Simulation summary

Formula; Symmetry; Case; Functional; Remark; Result; observed
MnZn2Ga2P4; Cm, #8; -; r²SCAN+rVV10; -; E_form -0.39 eV atom⁻¹; -
AuRuF7; P2_1/m, #11; -; HSE06+D3; -; volume per atom 16.0 Å^3/atom; -
In2GeTe4; P-1, #2; -; r²SCAN+rVV10; -; E_form -0.28 eV atom⁻¹; -
TiVZn6; Fm-3m, #225; double counting: fixed, bands: r2scan, kelvin: 600; r²SCAN+DMFT at 600 K with a fixed double counting, paramagnetic; -; "paramagnetic DMFT band gap 0.0 eV; mass renormalisation factor within DMFT 1.47; DMFT-calculated electronic heat capacity coefficient per f.u. 20.3 mJ/(mol K²); largest screened local moment along one axis from paramagnetic DMFT 0.59 μ_B; maximum instantaneous local moment along a single axis (DMFT) 2.14 μ_B"; -
Mn2ZnAs2; P4_2/nmc, #137; -; DFT (r2SCAN); -; "density 5.36 g cm⁻³; cohesive energy 3.09 eV atom⁻¹"; -
Gd2SnO5; C2/m, #12; -; r²SCAN+rVV10; -; "density 7.49 g cm⁻³; energy above the convex hull of competing phases 32 meV/atom; cohesive energy 6.41 eV atom⁻¹"; -
SrFeAsO; P4/nmm; -; DFT (r2SCAN); -; "density 4.83 g cm⁻³; energy above the convex hull of competing phases 288 meV/atom; cohesive energy 4.30 eV atom⁻¹; DOS(EF) 0.52 per eV per atom"; -
Al2Ti3O5; P-1; -; r²SCAN+U; the magnetic order is undecided; largest site-resolved magnetic moment 1.05 μ_B; -
Ca3Pd2Zn9; Immm; -; DFT (r2SCAN); -; "modulus of rigidity 29 GPa; Young's modulus E 77 GPa"; -
Cr3Co3C; Fd-3m; -; DFT (r2SCAN); -; "density 7.37 g cm⁻³; cohesive energy 4.46 eV atom⁻¹; DOS(EF) 0.737 per eV per atom"; -
Ti2W8Fe5; P42/mnm; -; DFT (r2SCAN); -; K0 229 GPa; -
Cu2CoSbO5; P2_1/c, #14; -; r²SCAN+U+rVV10; -; "density 6.01 g cm⁻³; energy above the convex hull of competing phases 113 meV/atom"; -
LiMnC; P4/nmm, #129; -; DFT (PBEsol); -; "density 4.05 g cm⁻³; energy above the convex hull of competing phases 37 meV/atom; DOS(EF) 0.45 per eV per atom"; -
BaSrFeWO6; Cm, #8; -; r²SCAN+U; -; mass of O2 liberated in step 1 per unit mass of starting material 1.8 %; -
TiRu2P3; P21/m; -; r²SCAN+rVV10; -; volume per atom 14.1 Å^3/atom; -
MnScO3; R3m, #160; -; DFT (r2SCAN); the magnetic order is undecided; "largest site-resolved magnetic moment 3.08 μ_B; μ_0M_s 0.00 T"; MnScO3 (hexagonal, P63cm): ordered moment = 4 μB (for Mn, 4.2 K, approximate)
TmSc3O6; Pcca, #54; -; DFT (r2SCAN); 4f levels left out; theoretical band gap 4.63 eV; -
TbInSb2; P2_1/m, #11; -; r²SCAN+rVV10; 4f moments left out; net magnetic moment μ 0.00 μ_B/atom; -
MgSc2ZrO6; R3, #146; -; DFT (r2SCAN); -; net magnetic moment μ 0.00 μ_B/atom; -
AgZn2F6; P4_2/mnm, #136; -; DFT (r2SCAN); -; "largest site-resolved magnetic moment 0.57 μ_B; μ_0M_s 0.00 T; ferromagnetic stabilization energy relative to the lowest competing magnetic order -12 meV per magnetic atom"; -
RbAu; P63/mmc; (20-21) surface; DFT (r2SCAN); perhaps lowered by a distortion; γ_surf 0.04 J/m2; -
PrZn3MnN4; C2/m, #12; -; DFT (r2SCAN); -; volume per atom 12.4 Å^3/atom; -
Y3CuO5; R-3; -; DFT (r2SCAN); -; "density 4.35 g cm⁻³; energy above the convex hull of competing phases 125 meV/atom; cohesive energy 6.57 eV atom⁻¹"; -
Cu2C; R-3m, #166; -; DFT (r2SCAN); -; E_form 0.17 eV atom⁻¹; -
Ti6Ge; P21/m; -; DFT (r2SCAN); -; net magnetic moment μ 0.00 μ_B/atom; -
orthorhombic CuGeO3; -; -; r²SCAN+U+rVV10; -; "modulus of rigidity 35 GPa; Young's modulus E 89 GPa"; -
Cu5FeRh6O13; P3m1, #156; -; r²SCAN+U; the magnetic order is undecided; "largest site-resolved magnetic moment 3.63 μ_B; μ_0M_s 0.00 T"; -
Mn2Os2O7; I4_122, #98; -; DFT (r2SCAN); -; "density 8.01 g cm⁻³; energy above the convex hull of competing phases 147 meV/atom; cohesive energy 5.28 eV atom⁻¹"; -
CdIn4I6; P4/mnc; -; HSEsol; -; E_form -0.54 eV atom⁻¹; -
BiRuO4; P2_1, #4; -; DFT (r2SCAN); -; "density 8.16 g cm⁻³; energy above the convex hull of competing phases 5 meV/atom; cohesive energy 4.52 eV atom⁻¹"; -
CrCoIrPdPtZn3; Pmma, #51; -; DFT (r2SCAN); -; "largest site-resolved magnetic moment 1.95 μ_B; μ_0M_s 0.00 T; magnitude of the spin polarization at the Fermi level 0.00 %; ferromagnetic stabilization energy relative to the lowest competing magnetic order -41 meV per magnetic atom"; -
La2PNSe4; P2_1, #4; -; r²SCAN+rVV10; -; theoretical band gap 0.72 eV; -